Computed values

palladium(IV) fluoride (Fdd2), (100) surface, 11.5 Å film
functional: HSE06
calculated minimum direct band gap: 1.623 eV

yttrium zinc phosphide (YZn3P3) (P63/mmc), neutral yttrium-site vacancy, 42-atom cell
functional: r2SCAN
calculated HOMO-LUMO energy gap ΔEHL: 0.000 eV

BaNi4O8 (R-3m)
functional: HSE06
maximum atom-resolved spin moment: 1.726 μ_B

Os4Si3Ge (R3)
functional: SevenNet-0 (machine-learned potential)
formation energy: -0.34 eV per atom

Zr-In-Pb compound Zr5InPb3 (P63/mcm), tin at the indium position, 1 in 4
functional: r2SCAN
energy of substitution: -0.46 eV

calcium cobalt palladium germanide (CaCoPdGe2) (I-4m2), (100) surface, 8.1 Å film
functional: r2SCAN
DOS within ~0.2 eV of EF: 0.584 states/eV per atom
spin polarization P close to the Fermi level: -6.66 %
maximum atom-resolved spin moment: 1.143 μ_B

Ru-Au-Al compound Ru4AuAl5 (P4/mmm), (110) surface, 4.3 Å film
functional: PBEsol
vacuum work function: 4.76 eV

lanthanum yttrium scandium oxide (La2YScO6) (P21/c)
functional: r2SCAN
remark: doubtful: it includes the strain energy of another functional's geometry
formation energy: -3.84 eV per atom

calcium magnesium ruthenium oxide (CaMgRu2O6) (P312)
functional: LDA
remark: not the ground state
net magnetization: 0.00 μB per atom

strontium calcium telluride (SrCa2Te3) (Immm), (001) surface, 20.4 Å film
functional: r2SCAN
γ_surf: 0.72 J/m2

AgCoF4 (Cmmm), (010) surface, 10.9 Å film
functional: HSE06
remark: not the ground state
calculated bandgap energy: 2.58 eV

PbGe3Sn8S8Te2Se2 (Cm)
functional: r2SCAN
average distance from Pb to its 6 nearest neighbors: 3.042 Å
average distance from Ge to its 6 nearest neighbors: 2.905 Å